Calculated properties

When trigonal AlGaAs2 in P3m1 (-1% biaxial strain in the (0001) plane) is calculated with GFN1-xTB (tight binding), the lowest zone-centre optic mode frequency (negative when imaginary) is 41.97 cm-1.
When trigonal Cd4S3Se in P3m1 is calculated with GGA-PBEsol, the lowest zone-centre optic mode frequency (negative when imaginary) is 32.07 cm-1.
Experiment gives HAlO2 (boehmite, Cmcm) at ambient pressure a refractive index of 1.65 (at 589 nm). We ran GGA-PBE on orthorhombic HAlO2 in Pmn2_1 (at 10 GPa) and found that its lowest zone-centre optic mode frequency (negative when imaginary) is 282.9 cm-1, its direction-averaged optical dielectric constant is 3.181 and its n_∞ (orientational average) is 1.784.
We ran PET-OMAD-S (machine-learned potential) on hexagonal HfSiC2 in P6_3mc and found that its lowest zone-centre optic mode frequency (negative when imaginary) is 43.79 cm-1.
When hexagonal InScO3 in P6_3/mmc is calculated with GGA-PBE, the lowest zone-centre optic mode frequency (negative when imaginary) is 68.82 cm-1, the direction-averaged optical dielectric constant is 4.676, the n_∞ (orientational average) is 2.163 and the linear birefringence (e-ray index minus o-ray index) is -0.017.
When orthorhombic Al9Ta2Ti in Fmmm (+1.5% biaxial strain in the (001) plane, other dimensions held) is calculated with PET-OMat-S (machine-learned potential), the lowest zone-centre optic mode frequency (negative when imaginary) is 78.99 cm-1.
When cuprite (Cu2O) is calculated with PBEsol+D3(BJ), the lowest zone-centre optic mode frequency (negative when imaginary) is 59.29 cm-1.
We ran optB88-vdW on hexagonal SnWS4 in P-6m2 and found that its lowest zone-centre optic mode frequency (negative when imaginary) is -25.59 cm-1.
When CaF2-type CoSi2 is calculated with GGA-PBEsol, the lowest zone-centre optic mode frequency (negative when imaginary) is 341.2 cm-1.
When SrMg2N2 in P4mm (-1.5% uniaxial strain along [100]) is calculated with GGA-PBEsol, the lowest zone-centre optic mode frequency (negative when imaginary) is 58.83 cm-1, the direction-averaged optical dielectric constant is 5.655 and the n_∞ (orientational average) is 2.378.
We ran GGA-PBE on hexagonal InAlO3 in P6_3/mmc and found that its lowest zone-centre optic mode frequency (negative when imaginary) is 90.45 cm-1.
When a two-dimensional crystal of CrOF is calculated with GGA-PBEsol, the lowest zone-centre optic mode frequency (negative when imaginary) is 139.9 cm-1.
When monoclinic AgMo7 in C2/m is calculated with EAM (force field), the lowest zone-centre optic mode frequency (negative when imaginary) is 128.4 cm-1.
When rhombohedral NbTaLi2O6 in R3 is calculated with GGA-PBEsol, the lowest zone-centre optic mode frequency (negative when imaginary) is 145.3 cm-1.
When trigonal Zn2Mg2S3Te in P3m1 is calculated with PET-OMat-S (machine-learned potential), the lowest zone-centre optic mode frequency (negative when imaginary) is 37.79 cm-1.
We ran WC on cubic Hf2SrBaO6 in Fm-3m and found that its lowest zone-centre optic mode frequency (negative when imaginary) is -119.9 cm-1.
We ran GGA-PBEsol on rhombohedral W3CP2 in R32 and found that its lowest zone-centre optic mode frequency (negative when imaginary) is 125.4 cm-1.
When tetragonal TlCsF2 in P4/mmm is calculated with PET-MAD-S 1.6 (machine-learned potential), the lowest zone-centre optic mode frequency (negative when imaginary) is -143.3 cm-1.
When tetragonal Co2RhTa in P4/mmm is calculated with PET-OMat-S (machine-learned potential), the lowest zone-centre optic mode frequency (negative when imaginary) is 134.5 cm-1.
When rhombohedral LiAgCl2 in R-3m (+1% uniaxial strain along [0001]) is calculated with PBE+D3, the lowest zone-centre optic mode frequency (negative when imaginary) is 69.60 cm-1.
When orthorhombic Pt2Nb in Immm (on the lattice of VPt2) is calculated with MACE-MPA-0 (machine-learned potential), the lowest zone-centre optic mode frequency (negative when imaginary) is 118.6 cm-1.
We ran GGA-PBE on a two-dimensional crystal of SnGeSe2 and found that its lowest zone-centre optic mode frequency (negative when imaginary) is 58.03 cm-1.
When WMo in Cmmm (-3.6% biaxial strain in the (001) plane) is calculated with EAM (force field), the lowest zone-centre optic mode frequency (negative when imaginary) is 137.5 cm-1.
We ran PET-OMAD-S (machine-learned potential) on B2 AlPt (+1.5% biaxial strain in the (001) plane) and found that its lowest zone-centre optic mode frequency (negative when imaginary) is 223.2 cm-1.
When orthorhombic Sn3Ir2Fe in Cmmm is calculated with GGA-PBE, the lowest zone-centre optic mode frequency (negative when imaginary) is 30.03 cm-1.
When hexagonal MoWS2Se2 in P-6m2 is calculated with SevenNet-l3i5+D3(BJ) (machine-learned potential), the lowest zone-centre optic mode frequency (negative when imaginary) is 18.81 cm-1.
Experiment gives unstrained SrF2 (fluorite, Fm-3m) an electronic permittivity of 2.08. When cubic SrF2 in Fm-3m (+1% biaxial strain in the (110) plane, other dimensions held) is calculated with r2SCAN meta-GGA, the lowest zone-centre optic mode frequency (negative when imaginary) is 206.6 cm-1 and the direction-averaged optical dielectric constant is 2.146.
We ran GFN1-xTB (tight binding) on tetragonal GeSi2 in I-4m2 (+1% biaxial strain in the (001) plane, other dimensions held) and found that its lowest zone-centre optic mode frequency (negative when imaginary) is 84.75 cm-1.
When rhombohedral B6N5Sb in R32 is calculated with rVV10, the lowest zone-centre optic mode frequency (negative when imaginary) is -218.4 cm-1.
When trigonal Zn2Cd2S3Se in P3m1 (+1.5% biaxial strain in the (0001) plane) is calculated with PET-OMAD-S (machine-learned potential), the lowest zone-centre optic mode frequency (negative when imaginary) is 31.21 cm-1.
Measurements on BaO (Fm-3m) find an electronic permittivity of 3.9 (square of refractive index) and a refractive index of 1.98 (at 589 nm, made by fusion). We ran GGA-PBE on BaO in P63/mmc and found that its lowest zone-centre optic mode frequency (negative when imaginary) is 76.25 cm-1, its direction-averaged optical dielectric constant is 3.643, its n_∞ (orientational average) is 1.909 and its linear birefringence (e-ray index minus o-ray index) is -0.002.
We ran GGA-PBEsol on δ′-NbN (+1% biaxial strain in the (0001) plane) and found that its lowest zone-centre optic mode frequency (negative when imaginary) is 165.6 cm-1.